First-principles data

| compound | space group | system | theory | remark | result |
|---|---|---|---|---|---|
| Sn8AuAg | C222 | +2% equibiaxial strain in (100) | optB88-vdW | - | mean in-plane stress, positive in tension 1.522 GPa |
| InSnI2Br | Cm | - | r²SCAN | - | volume 40.8 Å³ per atom |
| TiCs2Br4Cl2 | I4/mmm | - | r²SCAN | - | lowest optical phonon at the zone centre (negative if imaginary) 32.97 cm⁻¹; mean electronic relative permittivity 3.357; long-wavelength refractive index (mean over directions) 1.832 |
| NiFe3Zr8 | P422 | - | PET-OMat-S (machine-learned potential) | without LO-TO splitting | top optical phonon 244 cm⁻¹ |